Computed values

PBE0-D3(BJ)//ωB97X-D3(BJ) run on dissociation of an isolated MoOS2 molecule into MoS2 and O⁻ upon capture of a free electron (remark: not checked against measurements) finished: thermodynamic threshold (T = 0 K) = 4.27 eV
B2GP-PLYP-D3(BJ)//ωB97X-D3(BJ) run on dipolar dissociation (DD) channel e⁻ + RhOCl2 → Cl⁻ + [RhOCl]⁺ + e⁻ (gas phase) (remark: not checked against measurements; a ground state's spin is unsure; spin-contaminated) finished: thermodynamic threshold (T = 0 K) = 9.67 eV
PBE0-D3(BJ)//ωB97X-D3(BJ) run on gas-phase DEA channel FeH(CO)2 + e⁻ → FeH(CO)⁻ + CO (remark: not checked against measurements; a ground state's spin is unsure) finished: thermodynamic threshold (T = 0 K) = -0.02 eV
r²SCAN-D4//ωB97X-D3(BJ) run on gas-phase ionizing electron–Ru(O2CH)2 collision yielding Ru(O2CH) + O2CH⁺ + 2e (fragment ion rearranged) (remark: not checked against measurements) finished: thermodynamic threshold (T = 0 K) = 12.25 eV
CCSD(T)//ωB97X-D3(BJ) run on reaction ReOBr(g) + e⁻ → ReBr⁺(g) + O(g) + 2e⁻ (remark: not checked against measurements; some of this molecule's thresholds have a large triples correction; includes a large, rough spin-orbit shift) finished: thermodynamic threshold (T = 0 K) = 14.35 eV
B2GP-PLYP-D3(BJ)//ωB97X-D3(BJ) run on gas-phase dissociative electron attachment e⁻ + GaMe2(NiPr2) → GaMe(NiPr2)⁻ + CH3 (remark: not checked against measurements) finished: thermodynamic threshold (T = 0 K) = 2.03 eV
PBE0-D3(BJ)//ωB97X-D3(BJ) run on dipolar dissociation (DD) channel e⁻ + MoCl(CO)5 → Cl⁻ + [Mo(CO)5]⁺ + e⁻ (gas phase) (remark: not checked against measurements) finished: thermodynamic threshold (T = 0 K) = 7.35 eV
r²SCAN-D4//ωB97X-D3(BJ) run on the gas-phase dissociative electron attachment e⁻ + PHMe → PH⁻ + CH3 (remark: not checked against measurements) finished: thermodynamic threshold (T = 0 K) = 1.74 eV
PBE0-D3(BJ)//ωB97X-D3(BJ) run on H⁻ + CrO2H⁺ (rearranged) ion-pair channel of gas-phase CrO2H2 under electron impact (remark: not checked against measurements; the double hybrid and the other functionals disagree) finished: thermodynamic threshold (T = 0 K) = 8.51 eV
PBE0-D3(BJ)//ωB97X-D3(BJ) run on EI fragmentation Mo(C4H6)(CO)3 + e⁻ → [CO]⁺ + Mo(C4H6)(CO)2 + 2e⁻ (gas phase), ligand: butadiene (remark: not checked against measurements) finished: thermodynamic threshold (T = 0 K) = 15.97 eV
B2GP-PLYP-D3(BJ)//ωB97X-D3(BJ) run on TiH2⁺ (rearranged) + F + 2e⁻ channel in the electron ionization of gas-phase TiH2F (remark: not checked against measurements) finished: thermodynamic threshold (T = 0 K) = 13.14 eV
r²SCAN-D4//ωB97X-D3(BJ) run on gas-phase dissociative electron attachment e⁻ + Mg(iPr-amd)2 → Mg(iPr-amd)⁻ + iPr-amd, iPr-amd: N,N'-diisopropylacetamidinato (remark: not checked against measurements) finished: thermodynamic threshold (T = 0 K) = 3.94 eV
ωB97M-V//ωB97X-D3(BJ) run on the gas-phase dissociative electron attachment e⁻ + CrOBr → CrBr⁻ + O (remark: not checked against measurements; unsure, as CCSD(T) disagrees; a ground state's spin is unsure) finished: thermodynamic threshold (T = 0 K) = 3.43 eV
CCSD(T)//ωB97X-D3(BJ) run on dissociation of an isolated RuH(PF3) molecule into Ru(PF3) and H⁻ upon capture of a free electron (remark: not checked against measurements) finished: thermodynamic threshold (T = 0 K) = 2.20 eV
CCSD(T)//ωB97X-D3(BJ) run on gas-phase DEA channel Ru(C2H4)(CO)2 + e⁻ → Ru(C2H4)(CO)⁻ + CO (remark: not checked against measurements) finished: thermodynamic threshold (T = 0 K) = 0.62 eV
CCSD(T)//ωB97X-D3(BJ) run on the gas-phase ion-pair formation e⁻ + CHClI2 → CHI2⁺ + Cl⁻ + e⁻ (remark: not checked against measurements) finished: thermodynamic threshold (T = 0 K) = 7.28 eV